First-principles data

rhombohedral Ba$_{2}$NiAsO$_{6}$ (R$\bar{3}$m) | r²SCAN+U | density: 6.43 g/cm³
monoclinic K$_{2}$Be$_{2}$MnS$_{4}$ (C2/c) | DFT-r2SCAN | density: 2.54 g/cm³ | energy above competing phases: 15 meV/atom | cohesive energy: 4.00 eV/atom